First-principles data

- NaMg2InSe4 (space group I-42m), (100) face, thickness t = 12.5 Å: PBEsol+D3 ionisation energy 5.33 eV
- SrMoO4 (space group Cmcm), (100) surface, 3.8 Å film: HSE06 ionisation energy 8.26 eV